DFT-r2SCAN run on RbNa2AcI6 in R3, neutral Na vacancy (site 2 of 2), 30-atom cell finished: net spin moment of the cell = 0.999 μB, largest spin moment on one atom = 0.133 μB
r2SCAN+rVV10 run on NaIn₂BiI₆ in R3, point defect V(In) (q = 0) (site 1 of 2), 30-atom cell finished: net spin moment of the cell = 1 μB, largest spin moment on one atom = 0.343 μB
PBEsol+SOC run on K₆CuSi₂O₈ in P1̄, point defect S(O) (site 3 of 4), 12.5% S finished: net spin moment of the cell = 0.999 μB, largest spin moment on one atom = 0.469 μB, largest orbital moment on one atom, in size = 0.018 μB
DFT-PBEsol run on Gd₂Sn₂O₇ in Fd3̄m, point defect P(O) (next to 4 Gd), 1 in 28 finished: net spin moment of the cell = 55 μB, largest spin moment on one atom = 6.848 μB